DFT results

PBE+D3(BJ) predicts that a CuPt-ordered Ga₂PAs(11-20) slab (7.8 Å thick) has an electron affinity of 4.01 eV.

PW91 gives the (11-20) facet of calcium cadmium arsenide CaCd₂As₂ (P-3m1) (4.5 Å thick) an electron affinity of 3.70 eV.

rev-vdW-DF2 predicts that a sheet of HfPtS4 (P2/m) (1 layer) has an electron affinity of 5.24 eV.

LDA predicts that a sheet of WSeTe (P-3m1) (1 layer thick) (remark: doubtful) has an electron affinity of 4.05 eV.